Calculated properties

formula & system & theory & remark & most stable charge state for E$_{F}$ at the valence band maximum of monolayer WSe$_{2}$ [e] & lowest-energy charge state when the Fermi level is at the conduction band edge of the WSe$_{2}$ monolayer [e] \\
\hline
a Se vacancy with added H near the interface of amorphous HfO2 on monolayer WSe2 & 1.6 Å into the monolayer WSe2 from interface 1 & TASK & one site in one model; shallow levels aren't counted; the passivant doesn't stay bonded at the defect; its depth differs with its charge & 1 & -1 \\